Simulation summary

| compound | symmetry | system | functional | remark | ΔE_f [eV atom⁻¹] |
|---|---|---|---|---|---|
| Co1 Ni2 Si3 | P21/m | - | HSE06 hybrid DFT | doubtful: it includes the strain energy of another functional's geometry | -0.42 |
| Mn1 Sb1 Ti1 | Pnma | - | BEEF-vdW | doubtful: it includes the strain energy of another functional's geometry | -0.25 |
| Ni4 Rh5 | I4/mmm | - | HSE06 hybrid DFT | doubtful: it includes the strain energy of another functional's geometry | -0.08 |
| F5 Ga1 Ge1 | C2/c | - | DFT-LDA | doubtful: it includes the strain energy of another functional's geometry | -2.56 |
| I2 Pd1 Te1 | P21/m | - | rev-vdW-DF2 | - | -0.47 |
| ordered Ti6ZnAl0.5Ga0.5 | Fm-3 | - | r2SCAN meta-GGA | - | -0.21 |
| ordered MgGe0.5Si0.5N2 | Pmn21 | - | PET-OMAD-S (machine-learned potential) | - | -0.96 |
| Ag3Cu2 | P4/nmm | - | r2SCAN meta-GGA | - | 0.04 |
| Pt5 Zn4 Zr1 | P4/mmm | - | vdW-DF3-opt2 | doubtful: it includes the strain energy of another functional's geometry | -0.64 |
| As1 Nb1 O4 | P-1 | two-dimensional (2D) nanosheet, 1 layer thick | r²SCAN+D3(BJ)-ATM | - | -2.16 |
| Ti2Co3Al2 | R3m | - | GGA-PBEsol | - | -0.15 |
| CaHgI2 | R-3m | - | DFT-LDA | doubtful: it includes the strain energy of another functional's geometry | -1.29 |
| Al1 Cu1 Lu1 | P-62m | - | PET-MAD-S 1.6 (machine-learned potential) | - | -0.49 |
| Mo1 Rh4 | I4/m | - | HSE06 hybrid DFT | doubtful: it includes the strain energy of another functional's geometry | -0.17 |
| Al1 Ta6 W5 | Immm | - | GGA-PBEsol | - | -0.10 |
| Al1 Co1 Mo1 Ti3 | Amm2 | - | PET-OMat-S (machine-learned potential) | - | -0.30 |
| As2 Ca1 Cu2 | P4/nmm | - | SevenNet-0 (machine-learned potential) | - | -0.50 |
| O1 S2 Sb2 | C2/m | - | r²SCAN+D3(BJ) | doubtful: it includes the strain energy of another functional's geometry | -0.75 |
| As2 B8 Bi3 P2 Sb1 | Pm | - | revTPSS | doubtful: it includes the strain energy of another functional's geometry | 0.45 |
| Al1 Ga2 Rh4 Y1 | R-3m | - | MACE-MPA-0 (machine-learned potential) | - | -0.84 |
| Au1 Mo1 Ti2 | Fm-3m | - | GGA-PBEsol | - | -0.31 |
| Ca2 N3 Nb1 | C2/c | - | DFT-LDA | doubtful: it includes the strain energy of another functional's geometry | -1.75 |
| S3 Se2 Te1 Ti3 | P1 | - | rev-vdW-DF2 | - | -1.24 |
| Fe1 Li1 O6 Sn2 | R3 | - | MS-B86bl | - | -1.51 |